formula; symmetry; system; theory; mean nearest-neighbour distance [Å]; vertical height h between the lowest and highest atoms [Å]; lattice parameter a [Å]
Cd2I3Cl; R-3m; sheet, 1 layer; r²SCAN+D3(BJ); 2.874; 3.541; 8.298